Simulation summary

We ran r²SCAN on Li₂AuSi in F4̄3m and found that its electron-phonon resistivity at 300 K is 10.4 μΩ·cm.
We ran N12 on Ir₄SbAs₃Se₄ in R3 and found that its average high-frequency dielectric constant is 17.60 and its isotropically averaged refractive index n(λ → ∞) is 4.196.
We ran PET-OMAD-S (machine-learned potential) on Sr2ZnSi in Amm2 and found that its E_f is -0.33 eV atom⁻¹.
We ran PET-MAD-S 1.6 (machine-learned potential) on GaAl₃PSb₃ in R3m and found that its E_f is -0.27 eV atom⁻¹.
When Tl₂PbI₄ in C2/m is calculated with r2SCAN+SOC (remark: doubtful: it includes the strain energy of another functional's geometry), the E_f is -0.80 eV atom⁻¹.
We ran vdW-DF-C09 on delta-YH2 in Fm-3m and found that its E_f is -0.88 eV atom⁻¹. As measured, it has a formation enthalpy of -225 kJ/mol.
We ran r2SCAN+rVV10 on Cu2TeI2Br4 in P-1 and found that its V/N is 30.4 Å^3/atom.
We ran DFT-LDA on K₂Te₅ in C2/m and found that its E_f is -0.52 eV atom⁻¹.